Calculated properties

1. wurtzite AlN, germanium-on-aluminum substitution paired with a zirconium-on-aluminum substitution, charge -1, spin 1/2, about Cs symmetry, nucleus: N with 3 Al at 1.86 to 1.90 Å and 1 Ge at 2.00 Å, 2.95 Å from the atom with the most spin: r2SCAN on HSE06 geometries quadrupole coupling eQVzz/h of ¹⁴N 0.91 MHz, net spin on the atom (in its Voronoi cell) 0.031 electrons
2. Mg and Mo co-doped wurtzite GaN (25% and 8.33% of cation sites, respectively), zero stress, single Ga32Mg12Mo4N48 SQS, homogeneous polarization switching via the nonpolar h-BN-like phase: DFT (LDA) (remark: not checked against measurements; an electronic state is unsure; a structure has almost no gap, so the k-mesh may be too coarse) switching barrier 237.9 meV per formula unit, energy of the reversed state relative to the start, with the dopants left in place 18.3 meV per formula unit
3. N2H4* → 2 NH2* on acac-precovered Ir(111) (1.9 acac/nm²), 1.61 nm² cell, acac: acetylacetonate: rev-vdW-DF2 (remark: this method missed its lab check on clean surfaces' barriers) activation barrier from the adsorbed reactant 0.18 eV, reverse activation barrier from the separately adsorbed products 1.17 eV
4. amorphous In-Ga-Zn oxide (In:Ga:Zn = 1:2:1), Ga atom (bonded to 5 O; 3.43 Å from the defect) at interstitial H (charge -1; as H on metal; nearest metals Ga at 1.5 Å, Ga at 2.6 Å, Ga at 2.8 Å, Ga at 3.4 Å and Zn at 3.4 Å): HSE06 on r2SCAN geometries (remark: such values missed their lab check; a learned potential made the glass; usually not the lowest form at this charge; includes a lasting rearrangement of the glass) quadrupole coupling C_Q of ⁷¹Ga 9.9 MHz
5. ordered Hf0.5Zr0.5O2 in Pc, monoclinic, aluminum-on-zirconium substitution paired with an aluminum-on-zirconium substitution, polar orthorhombic phase, Hf and Zr in alternate (001) planes, charge -1, spin 1/2, about C1 symmetry, nucleus: O with 1 Al at 1.87 Å and 1 Hf at 2.21 Å, with the most spin: r2SCAN on HSE06 geometries (remark: this charge is never the stable one; in a test radical the isotropic part was over 25% off the all-electron value) isotropic ¹⁷O hyperfine coupling a -91.3 MHz, axial ¹⁷O hyperfine coupling b (A∥ = a + 2b) -110 MHz
6. amorphous In-Ga-Zn oxide (In:Ga:Zn = 2:1:3), In atom (bonded to 5 O at 2.11 to 2.25 Å), defect-free, quenched sample 4: LAK on r2SCAN geometries (remark: such values missed their lab check, which had only other elements; a learned potential made the glass) quadrupole coupling C_Q of ¹¹⁵In 205 MHz
7. HfF4(-111), ligand transfer F* + SiCl2(CH3)2 → Cl* + SiFCl(CH3)2, which hands Cl to a top Hf atom (originally bonded to 6 F), 1.78 nm² cell: HSE06-D3(BJ)//r2SCAN+rVV10 (remark: r2SCAN+rVV10 missed its lab check on barriers) activation barrier (from the adsorbed state) 0.54 eV, transition-state energy (relative to the separated reactants) -0.05 eV, reverse barrier (from the adsorbed products) 0.44 eV
8. gaseous Zr(NMe2)3(O2CH), name: tris(dimethylamido)(formato)zirconium: binary-encounter-Bethe (BEB) theory on G0W0 levels//ωB97X-D3(BJ) (remark: not checked against measurements) total electron-impact ionization cross section at 10 eV 0.933 Å², total electron-impact ionization cross section at 12 eV 2.36 Å², total electron-impact ionization cross section at 15 eV 5.72 Å², total electron-impact ionization cross section at 20 eV 13.5 Å², total electron-impact ionization cross section at 30 eV 24.8 Å², total electron-impact ionization cross section at 50 eV 34.2 Å²